{"compound": "magnesium silver indium selenide (MgAgInSe3)", "space_group": "Cm", "method": "r²SCAN", "energy of formation [eV/atom]": -0.83}
{"compound": "hafnium manganese cobalt germanide (HfMnCoGe)", "space_group": "F-43m", "method": "GAM", "energy of formation [eV/atom]": -0.24}
{"compound": "La-Cu-Ag compound LaCu2Ag3", "space_group": "P6/mmm", "method": "OFR2", "energy of formation [eV/atom]": -0.11}
{"compound": "lanthanum yttrium sulfide (LaYS2)", "space_group": "R3m", "method": "PET-OMat-S (machine-learned potential)", "energy of formation [eV/atom]": -2.04}
{"compound": "SrCuBi", "space_group": "I41md", "method": "LDA", "remark": "doubtful: it includes the strain energy of another functional's geometry", "energy of formation [eV/atom]": -0.48}
{"compound": "manganese iron boride (MnFeB2)", "space_group": "Amm2", "method": "SevenNet-l3i5 (machine-learned potential)", "energy of formation [eV/atom]": -0.41}
{"compound": "ruthenium nickel germanide (RuNiGe2)", "space_group": "P4/mmm", "method": "HSE06", "energy of formation [eV/atom]": -0.20}
{"compound": "lead disulfide", "space_group": "I4/mcm", "method": "HSE06", "energy of formation [eV/atom]": -0.32}
{"compound": "Pd-Au-In compound PdAuIn4", "space_group": "P4/mmm", "method": "PBEsol", "energy of formation [eV/atom]": -0.33}
{"compound": "Sc3BiSe4Cl4", "space_group": "Cm", "method": "r2SCAN+D3(BJ)-ATM", "energy of formation [eV/atom]": -1.81}
{"compound": "InB3As2Sb2", "space_group": "P-4m2", "method": "r²SCAN", "energy of formation [eV/atom]": 0.21}
{"compound": "thallium manganese tin sulfide (Tl2MnSnS4)", "space_group": "I-42m", "method": "r²SCAN", "energy of formation [eV/atom]": -0.67}
{"compound": "TiSn2S3Se3", "space_group": "P3m1", "method": "vdW-DF3-opt1", "energy of formation [eV/atom]": -0.69}
{"compound": "ZrMo3S4Se2Te2", "space_group": "P1", "method": "HSE06+D3(BJ)", "remark": "doubtful: it includes the strain energy of another functional's geometry", "energy of formation [eV/atom]": -0.84}
{"compound": "Nb2N", "space_group": "R-3m", "expt.": "Nb2N (phase not stated): formation enthalpy = -246.9 kJ/mol (298 K)", "method": "SOGGA", "energy of formation [eV/atom]": -0.92}
{"compound": "Mo-Ti compound MoTi8", "space_group": "I4/mmm", "method": "PET-OMat-S (machine-learned potential)", "energy of formation [eV/atom]": 0.04}